First-principles data

PBEsol at r2SCAN's lattice predicts that Y replacing Hf adjacent to C replacing O in hafnium oxide (HfO2) in #29 (net charge -1, oxygen site of coordination number 4, defect symmetry C1) has a C–O bond length at the defect of 1.575 Å.